1. gas-phase reaction Hf(CH3O)3Cp + Si(NH2)4 → Hf(NHSi(NH2)3)(CH3O)3 + CpH, second reactant: a molecular model of an amino group; surface modeled: silicon nitride: transition-state theory with Eckart tunneling on ωB97M-V//ωB97X-D3(BJ) (remark: not checked against measurements; another of the model's groups binds in the highest saddle, which may lie too low) base-10 logarithm of the limiting high-pressure rate constant k∞ in cm³ molecule⁻¹ s⁻¹ at 100 °C -24.0, base-10 logarithm of the limiting high-pressure rate constant k∞ in cm³ molecule⁻¹ s⁻¹ at 200 °C -22.4, base-10 logarithm of the limiting high-pressure rate constant k∞ in cm³ molecule⁻¹ s⁻¹ at 300 °C -21.3, base-10 logarithm of the limiting high-pressure rate constant k∞ in cm³ molecule⁻¹ s⁻¹ at 400 °C -20.5
2. gas-phase addition reaction of MoO2F2 with CH3OH giving MoO(CH3O)(OH)F2: transition-state theory with Eckart tunneling on PBE0-D3(BJ)//ωB97X-D3(BJ) (remark: not checked against measurements; may be far slower at low pressure) base-10 logarithm of the limiting high-pressure rate constant k∞ in cm³ molecule⁻¹ s⁻¹ at 100 °C -19.7, base-10 logarithm of the limiting high-pressure rate constant k∞ in cm³ molecule⁻¹ s⁻¹ at 200 °C -18.7, base-10 logarithm of the limiting high-pressure rate constant k∞ in cm³ molecule⁻¹ s⁻¹ at 300 °C -18.0, base-10 logarithm of the limiting high-pressure rate constant k∞ in cm³ molecule⁻¹ s⁻¹ at 400 °C -17.4
3. gas-phase ligand exchange Si(CH3)3(N(CH3)2) + SiH3N(CH3)2 → Si(CH3)2(N(CH3)2)2 + SiH3CH3: transition-state theory with Eckart tunneling on PW6B95-D3(BJ)//ωB97X-D3(BJ) (remark: not checked against measurements) base-10 logarithm of the limiting high-pressure rate constant k∞ in cm³ molecule⁻¹ s⁻¹ at 100 °C -46.2, base-10 logarithm of the limiting high-pressure rate constant k∞ in cm³ molecule⁻¹ s⁻¹ at 200 °C -40.3, base-10 logarithm of the limiting high-pressure rate constant k∞ in cm³ molecule⁻¹ s⁻¹ at 300 °C -36.3, base-10 logarithm of the limiting high-pressure rate constant k∞ in cm³ molecule⁻¹ s⁻¹ at 400 °C -33.5
4. gas-phase reaction HfI4 + cyclo[NHSiH2NHSiH2] → Hf(cyclo[NSiH2NHSiH2])I3 + HI, second reactant: a molecular model of a silazane ring of two Si; surface modeled: silicon nitride: transition-state theory with Eckart tunneling on ωB97M-V//ωB97X-D3(BJ) (remark: not checked against measurements; a structure keeps a stray imaginary mode) base-10 logarithm of the limiting high-pressure rate constant k∞ in cm³ molecule⁻¹ s⁻¹ at 100 °C -20.2, base-10 logarithm of the limiting high-pressure rate constant k∞ in cm³ molecule⁻¹ s⁻¹ at 200 °C -19.1, base-10 logarithm of the limiting high-pressure rate constant k∞ in cm³ molecule⁻¹ s⁻¹ at 300 °C -18.3, base-10 logarithm of the limiting high-pressure rate constant k∞ in cm³ molecule⁻¹ s⁻¹ at 400 °C -17.7
5. ligand redistribution SiH(CH3)3(g) + SiH2Cl2(g) → SiCl(CH3)3(g) + SiH3Cl(g): transition-state theory with Eckart tunneling on PBE0-D3(BJ)//ωB97X-D3(BJ) (remark: not checked against measurements) base-10 logarithm of the limiting high-pressure rate constant k∞ in cm³ molecule⁻¹ s⁻¹ at 100 °C -33.1, base-10 logarithm of the limiting high-pressure rate constant k∞ in cm³ molecule⁻¹ s⁻¹ at 200 °C -29.1, base-10 logarithm of the limiting high-pressure rate constant k∞ in cm³ molecule⁻¹ s⁻¹ at 300 °C -26.5, base-10 logarithm of the limiting high-pressure rate constant k∞ in cm³ molecule⁻¹ s⁻¹ at 400 °C -24.6
6. gas-phase silylation Al(CH3CH(CH3)O)(CH3)2 + Si2H6 → Al(CH3CH(CH3)O)(SiH3)(CH3) + SiH3CH3: transition-state theory with Eckart tunneling on r2SCAN-D4//ωB97X-D3(BJ) (remark: not checked against measurements) base-10 logarithm of the limiting high-pressure rate constant k∞ in cm³ molecule⁻¹ s⁻¹ at 100 °C -34.4, base-10 logarithm of the limiting high-pressure rate constant k∞ in cm³ molecule⁻¹ s⁻¹ at 200 °C -30.6, base-10 logarithm of the limiting high-pressure rate constant k∞ in cm³ molecule⁻¹ s⁻¹ at 300 °C -28.0, base-10 logarithm of the limiting high-pressure rate constant k∞ in cm³ molecule⁻¹ s⁻¹ at 400 °C -26.2
7. gas-phase oxygen atom transfer (OAT) reaction of MoOF4 with CO forming MoF4 and CO2: transition-state theory with Eckart tunneling on ωB97M-V//ωB97X-D3(BJ) (remark: this method missed its lab check on rates; spin-contaminated; part of the path wasn't followed, so the barrier may be higher; needs a change of spin, so may be far slower) log10 of the high-pressure-limit rate constant (cm³ molecule⁻¹ s⁻¹) for the singlet pathway at 100 °C -40.8, log10 of the high-pressure-limit rate constant (cm³ molecule⁻¹ s⁻¹) for the singlet pathway at 200 °C -34.8, log10 of the high-pressure-limit rate constant (cm³ molecule⁻¹ s⁻¹) for the singlet pathway at 300 °C -30.9, log10 of the high-pressure-limit rate constant (cm³ molecule⁻¹ s⁻¹) for the singlet pathway at 400 °C -28.1
8. homogeneous gas-phase silylation step SiCl(CH3)3 + SiH4 → CH3Si(CH3)2SiH3 + HCl: transition-state theory with Eckart tunneling on PBE0-D3(BJ)//ωB97X-D3(BJ) (remark: not checked against measurements) base-10 logarithm of the limiting high-pressure rate constant k∞ in cm³ molecule⁻¹ s⁻¹ at 100 °C -44.4, base-10 logarithm of the limiting high-pressure rate constant k∞ in cm³ molecule⁻¹ s⁻¹ at 200 °C -37.6, base-10 logarithm of the limiting high-pressure rate constant k∞ in cm³ molecule⁻¹ s⁻¹ at 300 °C -33.1, base-10 logarithm of the limiting high-pressure rate constant k∞ in cm³ molecule⁻¹ s⁻¹ at 400 °C -30.0
9. the gas-phase oxidative addition PtCl2(CO) + CH4 → PtH(CH3)Cl2(CO): transition-state theory with Eckart tunneling on CCSD(T)//ωB97X-D3(BJ) (remark: the same calculation in ωB97M-V missed its lab check on rates; may be far slower at low pressure; its basis overbinds saddles with such heavy atoms, so the barrier is probably too low) base-10 logarithm of the limiting high-pressure rate constant k∞ in cm³ molecule⁻¹ s⁻¹ at 100 °C -18.5, base-10 logarithm of the limiting high-pressure rate constant k∞ in cm³ molecule⁻¹ s⁻¹ at 200 °C -17.3, base-10 logarithm of the limiting high-pressure rate constant k∞ in cm³ molecule⁻¹ s⁻¹ at 300 °C -16.4, base-10 logarithm of the limiting high-pressure rate constant k∞ in cm³ molecule⁻¹ s⁻¹ at 400 °C -15.7
10. the gas-phase abstraction SiHCl3 + CH3 → SiCl3 + CH4: transition-state theory with Eckart tunneling on PBE0-D3(BJ)//ωB97X-D3(BJ) base-10 logarithm of the limiting high-pressure rate constant k∞ in cm³ molecule⁻¹ s⁻¹ at 100 °C -13.4, base-10 logarithm of the limiting high-pressure rate constant k∞ in cm³ molecule⁻¹ s⁻¹ at 200 °C -13.2, base-10 logarithm of the limiting high-pressure rate constant k∞ in cm³ molecule⁻¹ s⁻¹ at 300 °C -13.0, base-10 logarithm of the limiting high-pressure rate constant k∞ in cm³ molecule⁻¹ s⁻¹ at 400 °C -12.9
11. the gas-phase protolysis SiHCl3 + H2O2 → SiHCl2OOH + HCl: transition-state theory with Eckart tunneling on CCSD(T)//ωB97X-D3(BJ) (remark: the same calculation in ωB97M-V missed its lab check on rates) base-10 logarithm of the limiting high-pressure rate constant k∞ in cm³ molecule⁻¹ s⁻¹ at 100 °C -27.1, base-10 logarithm of the limiting high-pressure rate constant k∞ in cm³ molecule⁻¹ s⁻¹ at 200 °C -24.4, base-10 logarithm of the limiting high-pressure rate constant k∞ in cm³ molecule⁻¹ s⁻¹ at 300 °C -22.5, base-10 logarithm of the limiting high-pressure rate constant k∞ in cm³ molecule⁻¹ s⁻¹ at 400 °C -21.2
12. gas-phase reaction SiH3N(CH3)2 + HCl → SiH2ClN(CH3)2 + H2: transition-state theory with Eckart tunneling on PBE0-D3(BJ)//ωB97X-D3(BJ) (remark: the same calculation in ωB97M-V missed its lab check on rates) base-10 logarithm of the limiting high-pressure rate constant k∞ in cm³ molecule⁻¹ s⁻¹ at 100 °C -27.3, base-10 logarithm of the limiting high-pressure rate constant k∞ in cm³ molecule⁻¹ s⁻¹ at 200 °C -24.3, base-10 logarithm of the limiting high-pressure rate constant k∞ in cm³ molecule⁻¹ s⁻¹ at 300 °C -22.4, base-10 logarithm of the limiting high-pressure rate constant k∞ in cm³ molecule⁻¹ s⁻¹ at 400 °C -21.0
13. ligand redistribution TaF5(g) + SiH2Cl2(g) → TaHF4(g) + SiHCl2F(g): transition-state theory with Eckart tunneling on PW6B95-D3(BJ)//ωB97X-D3(BJ) (remark: not checked against measurements) base-10 logarithm of the limiting high-pressure rate constant k∞ in cm³ molecule⁻¹ s⁻¹ at 100 °C -23.2, base-10 logarithm of the limiting high-pressure rate constant k∞ in cm³ molecule⁻¹ s⁻¹ at 200 °C -21.4, base-10 logarithm of the limiting high-pressure rate constant k∞ in cm³ molecule⁻¹ s⁻¹ at 300 °C -20.3, base-10 logarithm of the limiting high-pressure rate constant k∞ in cm³ molecule⁻¹ s⁻¹ at 400 °C -19.4
14. oxidative addition reaction RhCl(CO) + SiH2Cl2 → Rh(SiH2Cl)Cl2(CO) in the gas phase: transition-state theory with Eckart tunneling on PW6B95-D3(BJ)//ωB97X-D3(BJ) (remark: the same calculation in ωB97M-V missed its lab check on rates; a lower saddle may exist; needs a change of spin, so may be far slower; overstated, as the saddle lies below the reactants; may be far slower at low pressure) log10 of the high-pressure-limit rate constant (cm³ molecule⁻¹ s⁻¹) for the singlet pathway at 100 °C -10.6, log10 of the high-pressure-limit rate constant (cm³ molecule⁻¹ s⁻¹) for the singlet pathway at 200 °C -11.4, log10 of the high-pressure-limit rate constant (cm³ molecule⁻¹ s⁻¹) for the singlet pathway at 300 °C -11.9, log10 of the high-pressure-limit rate constant (cm³ molecule⁻¹ s⁻¹) for the singlet pathway at 400 °C -12.3
15. the gas-phase silylation SiH(CH3)3 + SiH4 → CH3Si(CH3)2SiH3 + H2: transition-state theory with Eckart tunneling on ωB97M-V//ωB97X-D3(BJ) (remark: not checked against measurements) base-10 logarithm of the limiting high-pressure rate constant k∞ in cm³ molecule⁻¹ s⁻¹ at 100 °C -55.6, base-10 logarithm of the limiting high-pressure rate constant k∞ in cm³ molecule⁻¹ s⁻¹ at 200 °C -46.5, base-10 logarithm of the limiting high-pressure rate constant k∞ in cm³ molecule⁻¹ s⁻¹ at 300 °C -40.5, base-10 logarithm of the limiting high-pressure rate constant k∞ in cm³ molecule⁻¹ s⁻¹ at 400 °C -36.3
16. the gas-phase addition WOF4 + BH3 → WH(BH2O)F4: transition-state theory with Eckart tunneling on ωB97M-V//ωB97X-D3(BJ) (remark: not checked against measurements; overstated, as the saddle lies below the reactants; may be far slower at low pressure) base-10 logarithm of the limiting high-pressure rate constant k∞ in cm³ molecule⁻¹ s⁻¹ at 100 °C -13.5, base-10 logarithm of the limiting high-pressure rate constant k∞ in cm³ molecule⁻¹ s⁻¹ at 200 °C -13.3, base-10 logarithm of the limiting high-pressure rate constant k∞ in cm³ molecule⁻¹ s⁻¹ at 300 °C -13.2, base-10 logarithm of the limiting high-pressure rate constant k∞ in cm³ molecule⁻¹ s⁻¹ at 400 °C -13.1
17. the gas-phase reaction Si(CH3)3(OCH3) + SiF(OH)(OSiH3)2 → Si(CH3)3(OSiF(OSiH3)2) + CH3OH, second reactant: a molecular model of a silanol beside a fluoride; surface modeled: silica: transition-state theory with Eckart tunneling on ωB97M-V//ωB97X-D3(BJ) (remark: not checked against measurements) base-10 logarithm of the limiting high-pressure rate constant k∞ in cm³ molecule⁻¹ s⁻¹ at 100 °C -30.2, base-10 logarithm of the limiting high-pressure rate constant k∞ in cm³ molecule⁻¹ s⁻¹ at 200 °C -27.5, base-10 logarithm of the limiting high-pressure rate constant k∞ in cm³ molecule⁻¹ s⁻¹ at 300 °C -25.8, base-10 logarithm of the limiting high-pressure rate constant k∞ in cm³ molecule⁻¹ s⁻¹ at 400 °C -24.5
18. protolytic ligand substitution of TiBr4(g) with HN(CH3)2(g) that produces Ti(N(CH3)2)Br3(g) and releases HBr(g): transition-state theory with Eckart tunneling on r2SCAN-D4//ωB97X-D3(BJ) (remark: the same calculation in ωB97M-V missed its lab check on rates) base-10 logarithm of the limiting high-pressure rate constant k∞ in cm³ molecule⁻¹ s⁻¹ at 100 °C -18.1, base-10 logarithm of the limiting high-pressure rate constant k∞ in cm³ molecule⁻¹ s⁻¹ at 200 °C -17.2, base-10 logarithm of the limiting high-pressure rate constant k∞ in cm³ molecule⁻¹ s⁻¹ at 300 °C -16.6, base-10 logarithm of the limiting high-pressure rate constant k∞ in cm³ molecule⁻¹ s⁻¹ at 400 °C -16.2
19. oxidative addition reaction Co(CO)2(NO) + Si2H6 → Co(SiH3)2(CO)2(NO) in the gas phase: transition-state theory with Eckart tunneling on PBE0-D3(BJ)//ωB97X-D3(BJ) (remark: the same calculation in ωB97M-V missed its lab check on rates; spin-contaminated; overstated, as the saddle lies below the reactants; may be far slower at low pressure) base-10 logarithm of the limiting high-pressure rate constant k∞ in cm³ molecule⁻¹ s⁻¹ at 100 °C -13.7, base-10 logarithm of the limiting high-pressure rate constant k∞ in cm³ molecule⁻¹ s⁻¹ at 200 °C -14.0, base-10 logarithm of the limiting high-pressure rate constant k∞ in cm³ molecule⁻¹ s⁻¹ at 300 °C -14.3, base-10 logarithm of the limiting high-pressure rate constant k∞ in cm³ molecule⁻¹ s⁻¹ at 400 °C -14.4
20. gas-phase abstraction Cu(iPr-amd) + H → Cu(CH3CH(CH3)NC(CH2)NCH(CH3)CH3) + H2, iPr-amd: N,N'-diisopropylacetamidinate: transition-state theory with Eckart tunneling on ωB97M-V//ωB97X-D3(BJ) (remark: not checked against measurements) base-10 logarithm of the limiting high-pressure rate constant k∞ in cm³ molecule⁻¹ s⁻¹ at 100 °C -15.3, base-10 logarithm of the limiting high-pressure rate constant k∞ in cm³ molecule⁻¹ s⁻¹ at 200 °C -14.4, base-10 logarithm of the limiting high-pressure rate constant k∞ in cm³ molecule⁻¹ s⁻¹ at 300 °C -13.8, base-10 logarithm of the limiting high-pressure rate constant k∞ in cm³ molecule⁻¹ s⁻¹ at 400 °C -13.4
21. ligand redistribution WOCl4(g) + Zn(C2H5)2(g) → WO(C2H5)Cl3(g) + Zn(C2H5)Cl(g): transition-state theory with Eckart tunneling on r2SCAN-D4//ωB97X-D3(BJ) (ωB97X-V for some structures) (remark: not checked against measurements; overstated, as the saddle lies below the reactants; another path may be far faster) base-10 logarithm of the limiting high-pressure rate constant k∞ in cm³ molecule⁻¹ s⁻¹ at 100 °C -12.7, base-10 logarithm of the limiting high-pressure rate constant k∞ in cm³ molecule⁻¹ s⁻¹ at 200 °C -13.3, base-10 logarithm of the limiting high-pressure rate constant k∞ in cm³ molecule⁻¹ s⁻¹ at 300 °C -13.7, base-10 logarithm of the limiting high-pressure rate constant k∞ in cm³ molecule⁻¹ s⁻¹ at 400 °C -13.9
22. gas-phase ligand exchange Cu(dmap)2 + AlH3 → CuH(dmap) + AlH2(dmap), dmap: 1-dimethylamino-2-propoxide: transition-state theory with Eckart tunneling on PBE0-D3(BJ)//ωB97X-D3(BJ) (remark: not checked against measurements; in ωB97M-V at 300 °C it's limited by collisions, so only an upper bound; overstated, as the saddle lies below the reactants; the pair may be trapped as a complex) base-10 logarithm of the limiting high-pressure rate constant k∞ in cm³ molecule⁻¹ s⁻¹ at 100 °C -9.4, base-10 logarithm of the limiting high-pressure rate constant k∞ in cm³ molecule⁻¹ s⁻¹ at 200 °C -9.3, base-10 logarithm of the limiting high-pressure rate constant k∞ in cm³ molecule⁻¹ s⁻¹ at 300 °C -9.3, base-10 logarithm of the limiting high-pressure rate constant k∞ in cm³ molecule⁻¹ s⁻¹ at 400 °C -9.2
23. gas-phase silylation Ir(EtCp)(chd) + SiH4 → Ir(SiH3)(chd) + EtCpH, EtCpH: 1-ethylcyclopentadiene, chd: 1,3-cyclohexadiene: transition-state theory with Eckart tunneling on ωB97M-V//ωB97X-D3(BJ) (remark: not checked against measurements; in ωB97M-V at 300 °C it's limited by the products' separation, so only an upper bound; part of the path wasn't followed, so the barrier may be higher) base-10 logarithm of the limiting high-pressure rate constant k∞ in cm³ molecule⁻¹ s⁻¹ at 100 °C -36.6, base-10 logarithm of the limiting high-pressure rate constant k∞ in cm³ molecule⁻¹ s⁻¹ at 200 °C -30.2, base-10 logarithm of the limiting high-pressure rate constant k∞ in cm³ molecule⁻¹ s⁻¹ at 300 °C -26.0, base-10 logarithm of the limiting high-pressure rate constant k∞ in cm³ molecule⁻¹ s⁻¹ at 400 °C -23.1
24. gas-phase protolysis Si(CH3)3(N(CH3)2) + HI → SiI(CH3)2(N(CH3)2) + CH4: transition-state theory with Eckart tunneling on PW6B95-D3(BJ)//ωB97X-D3(BJ) (remark: the same calculation in ωB97M-V missed its lab check on rates) base-10 logarithm of the limiting high-pressure rate constant k∞ in cm³ molecule⁻¹ s⁻¹ at 100 °C -28.7, base-10 logarithm of the limiting high-pressure rate constant k∞ in cm³ molecule⁻¹ s⁻¹ at 200 °C -25.6, base-10 logarithm of the limiting high-pressure rate constant k∞ in cm³ molecule⁻¹ s⁻¹ at 300 °C -23.6, base-10 logarithm of the limiting high-pressure rate constant k∞ in cm³ molecule⁻¹ s⁻¹ at 400 °C -22.1